{"formula": "tetragonal ClIn2O4Sm", "sg": "P4/mmm", "xc": "SevenNet-l3i5 (machine-learned potential)", "volume per atom [Å3/atom]": 16.8}
{"formula": "tetragonal Ag3Hf", "sg": "P4/nmm", "xc": "PET-MAD-S 1.6 (machine-learned potential)", "volume per atom [Å3/atom]": 18.5}
{"formula": "orthorhombic AsIn7P3Sb3", "sg": "Imm2", "xc": "GGA-PBEsol", "volume per atom [Å3/atom]": 23.7}
{"formula": "V11Co", "sg": "Immm", "case": "-1.2% uniaxial strain along [001]", "xc": "PET-OMat-S (machine-learned potential)", "volume per atom [Å3/atom]": 13.1}
{"formula": "cubic BiO6Pb2Ru", "sg": "Fm-3m", "xc": "GGA-PBEsol", "volume per atom [Å3/atom]": 14.6}
{"formula": "rhombohedral AgAu2BiCa4", "sg": "R-3m", "xc": "HSE", "volume per atom [Å3/atom]": 27.1}
{"formula": "trigonal Bi3Sb2ScTe9", "sg": "P3m1", "xc": "HSE06+D3", "volume per atom [Å3/atom]": 33.0}
{"formula": "tetragonal Al2Ir3Ta", "sg": "P4/mmm", "case": "at 5 gigapascals", "xc": "DFT-LDA", "volume per atom [Å3/atom]": 13.6}
{"formula": "cubic Cr3Pd", "sg": "Pm-3n", "xc": "SevenNet-0 (machine-learned potential)", "volume per atom [Å3/atom]": 12.8}
{"formula": "monoclinic O6Pb2SnZr", "sg": "Pm", "case": "(001) plane strained biaxially by -0.75%", "xc": "SevenNet-l3i5 (machine-learned potential)", "volume per atom [Å3/atom]": 14.7}
{"formula": "orthorhombic NO2SrTa", "sg": "Ima2", "case": "(001) plane strained biaxially by -3%", "xc": "SevenNet-l3i5 (machine-learned potential)", "volume per atom [Å3/atom]": 13.0}
{"formula": "RuPd2NiSi4", "sg": "Pm", "case": "-0.5% uniaxial strain along [010]", "xc": "GGA-PBEsol", "volume per atom [Å3/atom]": 13.5}